[r2SCAN+rVV10//rev-vdW-DF2] COOH* → CO* + OH* on Ni/Si-terminated NiSi(111) (remark: not checked against measurements): reaction energy for separately adsorbed reactants and products = -0.67 eV
[transition-state theory on r2SCAN+rVV10] fluorine-functionalized amorphous Al2O3 at a coverage of 7.2 F/nm², reaction MoOCl4 → MoOCl3* + Cl*, 1.11 nm² cell, gas at 10 Pa (remark: this method missed its lab check on sticking probabilities; includes a rearrangement of the surface; one patch of a glass that a learned potential made; the slab has a lower form; with estimated vibrations): log10 of the prefactor of the reaction from the adsorbed state in s⁻¹ at 250 °C = 11.7, log10 of the first-order rate constant for reaction of the adsorbed species, in s⁻¹, at 250 °C = 7.1
[HSE06] α-SnO [P4/nmm], Y on Sn's site, with the pure elements as reservoirs (remark: an unsure finite-size correction; a hybrid suits this metal reservoir poorly; not checked against measurements): midgap formation energy = -4.02 eV, favored charge state for the Fermi level at the gap center = 1 e, formation energy in the +1 charge state with the Fermi level at the valence band maximum = -4.20 eV
[r2SCAN] ordered Hf0.5Zr0.5O2 [P21, no. 4], C_Zr, an ordered alloy: d_min(C–O), q = +4 = 1.26 angstrom, C displacement from the ideal lattice site, charge state +4 = 1.17 angstrom, d_min(C–O), q = +3 = 1.27 angstrom, C displacement from the ideal lattice site, charge state +3 = 1.27 angstrom, d_min(C–O), q = +1 = 1.28 angstrom, C displacement from the ideal lattice site, charge state +1 = 1.27 angstrom
[r2SCAN+rVV10 with HSE06 band edges] aluminum antimonide [F-43m, no. 216], Si_Al, in the growth that favours it most, with chemical potentials relative to the elements of 0 eV for Si and -0.48 eV for Al (remark: not checked against measurements): formation energy in the +1 charge state with the Fermi level at the valence band maximum = -0.01 eV, formation energy in the -1 charge state with the Fermi level at the valence band maximum = 3.03 eV, formation energy in the -2 charge state with the Fermi level at the valence band maximum = 5.18 eV
[ωB97M-V//ωB97X-D3(BJ)] vapor-phase conversion of SnCl2 and Zn(C2H5)2 into Sn(C2H5)Cl and Zn(C2H5)Cl by exchange of ligands (remark: not checked against measurements): molar reaction enthalpy ΔrH at T = 298 K = -9.4 kJ mol⁻¹, reaction free energy ΔG at 100 °C and 1 bar = -11.0 kJ mol⁻¹, reaction free energy ΔG at 200 °C and 1 bar = -11.5 kJ mol⁻¹, reaction free energy ΔG at 300 °C and 1 bar = -12.0 kJ mol⁻¹, reaction free energy ΔG at 400 °C and 1 bar = -12.6 kJ mol⁻¹
[ωB97M-V/SMD//B3LYP-D4] first intermediate in the aqueous cleavage of the Sn-O bond of Sn(OH)3-OGa(OH)2(H2O) (a cluster model of an oxide of In, Ga, Zn or Sn, such as IGZO or ITO) by H3PO4, 3 further explicit waters, etchant at 1 mol/L, a path on which the metal first binds the new group; at this point: with the bond whole and a new group other than water on the metal: Sn(central)–O(leaving) Wiberg index = 0.44, IAO-derived charge of the tin center = 1.97 e, IAO atomic charge on the departing O atom = -0.84 e
[transition-state theory on r2SCAN+rVV10] methylated amorphous SiO2 (a model of SiOCH), with 2.8 Si-CH3 and 1.4 OH per nm², TaCl5 adsorbed, 1.45 nm² cell, gas at 10 Pa (remark: not checked against measurements; one patch of a glass that a learned potential made; the slab may have a lower form): log10 θeq of the intact molecule at 250 °C, neglecting reactions = -5.1
[PBEsol] HfN [Fm-3m], randomly placed N vacancies, 12.0 per 100 lattice sites, or 24% of the N sites: density ρ = 13.9 g/cm3, volume change relative to the perfect crystal with the same number of lattice sites (uncertainty at least 0.5 percentage points) = -0.3 %
[r2SCAN+rVV10] isolated Ir atom on substrate-free 1T-HfS2 single layer with a cross-layer S vacancy pair on nearest-neighbour top and bottom sites, where it lands (remark: the spin state depends on the k-mesh): atomic moment of iridium by Hirshfeld analysis = 0.01 μB, total magnetisation = 1 μB
[rev-vdW-DF2] MoO(NH)Cl* + H* → MoO(NH)* + HCl* on the Mo/N-terminated β-Mo2N(001) surface (remark: this method puts whole depositions too far uphill): reaction energy for separately adsorbed reactants and products = 1.54 eV
[r2SCAN] a-InZnO (In:Zn = 5:1), O atom (bonded to 3 In and 1 Zn; 2.29 Å from the defect) at interstitial H (charge -1; as H on metal; nearest metals In at 1.9 Å, In at 2.0 Å, In at 2.2 Å, In at 3.2 Å and Zn at 3.3 Å) (remark: not checked against measurements; a learned potential made the glass; usually not the lowest form at this charge; without the cell's charged background, about 0.2 eV higher per unit of positive charge; with the core hole its sign may differ): initial-state oxygen 1s core-electron binding energy minus its mean value in the film without defects = 0.06 eV, defect-induced initial-state shift in the O 1s binding energy of the same atom = -0.49 eV
[harmonic transition-state theory on optB88-vdW//rev-vdW-DF2] splitting of surface-bound Ta(CH3O)2(NH3) into surface-bound Ta(CH3O)2 and NH3 on the nitrogen-terminated (10-11) face of the epsilon phase of TaN (remark: the same calculation in rev-vdW-DF2 missed its lab check on barriers; the barrier may be too low, as DFT didn't follow the whole path): log10(kf/s⁻¹) at 200 °C = 8.7, log10(kf/s⁻¹) at 300 °C = 9.5, log10(kf/s⁻¹) at 400 °C = 10.1, log10 of the reverse rate constant in s⁻¹ at 300 °C, per site at unit coverages = 3.3
[r2SCAN+rVV10] (111) SrTiO3/SrZrO3 perovskite SL, 1 and 1 cation planes in turn, stress-free, space group P21/c (remark: not checked against measurements): largest O displacement magnitude u_max from ideal positions = 0.33 angstrom
[r2SCAN-D4/SMD//B3LYP-D4] aqueous cleavage of the Si-B bond of Si(OH)3-BH3⁻ (a cluster model of boron-doped silicon) by OH⁻, 3 further explicit waters, etchant at 1 mol/L, a second alternative to the lowest path found, direct path with no adduct (remark: this method missed its lab check; continuum solvation is poor at so high a charge): Gibbs free energy of activation ΔG‡ at 25 °C for the greatest climb from the reactants or any previously reached minimum = 131.8 kJ mol⁻¹
[LAK on r2SCAN geometries] amorphous phase of In-Ga-Zn-O with 2:3:1 cation stoichiometry, H atom (neighbours Ga at 1.63 Å (which has 3 O), In at 2.07 Å (4 O); nearest O at 2.61 and 2.69 Å) at an O vacancy holding one H (charge 0; as H on metal; the missing O was bonded to 1 In and 2 Ga; nearest metals Ga at 1.9 Å, In at 1.9 Å, Ga at 2.1 Å, Ga at 3.1 Å and Ga at 3.6 Å) (remark: a learned potential made the glass; this form is never the stable one in HSE06): Ns↑ − Ns↓ in the atom's PAW sphere = 0.020 electrons
[HSE06 on r2SCAN geometries] amorphous phase of In-Ga-Zn-O with 2:1:1 cation stoichiometry, O atom (bonded to 2 In and 2 Ga; 3.88 Å from the defect) at interstitial H (charge -1; as a hydroxyl; nearest metals In at 2.8 Å, In at 2.8 Å, In at 2.9 Å, In at 3.0 Å and In at 3.1 Å) (remark: such values missed their lab check; a learned potential made the glass; it may ionize in a larger cell; metals trap two of the electrons, and in HSE06 such forms are almost never as stable as charge +1; includes a lasting rearrangement of the glass): oxygen-17 quadrupolar coupling C_Q = -3.67 MHz
[transition-state theory on rev-vdW-DF2//r2SCAN+rVV10] bare Mo(110) slab, reaction Ru(EtCp)2 → C14H17Ru* + H* (by C-H scission; Ru(EtCp)2 = bis(ethylcyclopentadienyl)ruthenium) at a full inhibitor layer of aniline (bound by aniline → C6H6N* + ½ H2; 2.6 per nm²), 1.54 nm² cell, gas at 10 Pa (remark: not checked against measurements; a product has no bond to the surface, and might desorb; an unconfirmed saddle; other bonds change too; with estimated vibrations): log10 of the reverse rate constant in s⁻¹ at 250 °C = -1.6
[a collision-limit estimate on ωB97M(2)//PBE0-D3(BJ)] the gas-phase reaction LaCl3 → LaCl2 + Cl (remark: not checked against measurements): log10 of the upper limit to the high-pressure-limit rate constant (s⁻¹) at 200 °C = -40.1, log10 of the upper limit to the high-pressure-limit rate constant (s⁻¹) at 300 °C = -30.2, log10 of the upper limit to the high-pressure-limit rate constant (s⁻¹) at 400 °C = -23.2
[RPBE//rev-vdW-DF2] SiBr2N(CH3)2* → SiBrN(CH3)2* + Br* on Si-terminated TiSi(210) (b < c < a): activation energy from the adsorbed reactant = 0.00 eV
[ωB97X-D3(BJ)] pre-reaction complex of the gas-phase reaction HN(CH3)2 + Si(O)(OSiH3)3 → CH3NHCH2 + Si(OH)(OSiH3)3, doublet; second reactant: a molecular model of a non-bridging oxygen, which is an Si-O radical; surface modeled: silica: C-H bond length (bond that breaks during the reaction) = 1.10 angstrom, MBO(C–H) for the bond broken during the reaction = 0.96, d(O–H) for the bond formed by the reaction = 2.73 angstrom, O–H Mayer BO (bond made in the reaction) = 0.00
[RPBE//rev-vdW-DF2] reaction Sc(acac)2* → Sc(CH3C(O)CHC(CH2)O)(acac)* + H* on Al/Sc-terminated Al3Sc(111), acac: acetylacetonate (remark: this method puts whole depositions too far uphill): reaction energy for separately adsorbed reactants and products = -0.38 eV
[r2SCAN+rVV10] atomic S adsorbed on hydroxylated anatase TiO2(001), with 4.7 terminal OH per nm², coverage 0.78 per nm² (remark: the real surface's reconstruction is left out): minimum S-Ti distance between adsorbate S and surface Ti = 2.32 angstrom, minimum S-O distance between adsorbate S and surface O = 1.70 angstrom
[LAK] yttrium telluride (YTe2) [P4/nmm, no. 129], r2SCAN structure (remark: without dispersion, so weakly bound layers or chains may lie too far apart): ⟨vF⟩ = 13.9 ×10⁵ m/s
[LC-ωPBE-D3(BJ)/SMD//B3LYP-D4] SiH2F-SiH3 + HO2⁻ reaction in water (Si–Si bond oxidation, silicon cluster model), 3 further explicit waters, etchant at 1 mol/L, an alternative to the lowest path found, multistep oxidation (remark: this method missed its lab check; rough, as a constrained structure stands in for a saddle): Gibbs free energy of activation ΔG‡ at 25 °C for the greatest climb from the reactants or any previously reached minimum = 52.2 kJ mol⁻¹
[DD-r2SCAN] wurtzite aluminum nitride [P63mc, no. 186], Si_Al, in its lowest form at each charge (remark: not checked against measurements): (-1/+1) transition level above the valence band = 6.16 eV, shift per unit pressure of the (+1/-1) defect level measured from the valence band edge, ET − EV = 21 meV/GPa, pressure coefficient of EC − ε(+1/-1) = 23 meV/GPa
[r2SCAN] interstitial N at the coincidence interface of tetragonal MoSi2(110) with N-terminated WC-type TaN(0001), one solute atom per 0.71 nm², matched at 4:9 surface cells, rotated by 0.1°, TaN strained by 2.8% and 2.5% (remark: this method missed its lab check; an idealized interface, with no sites tried inside the TaN; the fracture surfaces are metastable; the host has moments that may be an artifact): ΔW_sep per solute atom (Rice-Wang), solute on the TaN fracture surface, negative for embrittlement = 1.73 eV, segregation-induced change in W_sep per unit area (solute staying on the TaN fracture surface) = 0.39 J m⁻²
[B3LYP-D4/C-PCM with no outer waters] [Sn(CH3N5)(OH)(H2O)2]⁺ in aqueous solution, distorted seesaw, singlet, ligand bound by 1 ring N, protonated at ring N; ligand, in any protonation state: 5-aminotetrazolate: Sn–N_ring bond distance = 2.315 angstrom, length of the Sn–O(H) bond = 2.094 angstrom, shortest Sn–O(water) distance = 2.521 angstrom, maximum Sn–O distance to coordinated water = 2.563 angstrom
[r2SCAN on HSE06 geometries] monoclinic hafnia, N_O-N_O complex, charge +2, spin 1, on the O site with 3 Hf at a mean 2.08 Å and the O site with 3 Hf at a mean 2.08 Å, about C1 symmetry, nucleus: O with 4 Hf at 2.15 to 2.25 Å, 2.84 Å from the atom with the most spin (remark: in a test radical the isotropic part was over 25% off the all-electron value): a_iso(¹⁷O) = -3.02 MHz, ¹⁷O dipolar hyperfine coupling T (A∥ = a_iso + 2T) = -1.92 MHz
[HSE06 on r2SCAN+rVV10 geometries] wurtzite AlN doped with 8.33% Sc on the cation sites, stress-free, one quasi-random Al44Sc4N48 cell, lowest unconstrained path found for polarization reversal in 48 formula units: computed energy band gap (at the transition state) = 4.90 eV
[LC-ωPBE-D3(BJ)/SMD//B3LYP-D4] H3O⁺-assisted cleavage of the Si–N bond of Si(OH)F2-NHSiH3 (a Si3N4 model cluster) by HF in water, 3 further explicit waters, etchant at 1 mol/L, its parts already together, an alternative to the lowest path found, associative path (remark: this method missed its lab check; rough, as a constrained structure stands in for a saddle; ωB97M-V's Si-N barriers are far below those from measured etch rates): Gibbs free energy of activation ΔG‡ at 25 °C for the greatest climb from the reactants or any previously reached minimum = 56.0 kJ mol⁻¹
[a collision-limit estimate on CCSD(T)//PBE0-D3(BJ)] gas-phase reaction W(NtBu)2Cl2 → W(NtBu)2Cl + Cl (remark: not checked against measurements): log10 of the upper limit to the high-pressure-limit rate constant (s⁻¹) at 200 °C = -30.1, log10 of the upper limit to the high-pressure-limit rate constant (s⁻¹) at 300 °C = -21.7, log10 of the upper limit to the high-pressure-limit rate constant (s⁻¹) at 400 °C = -15.9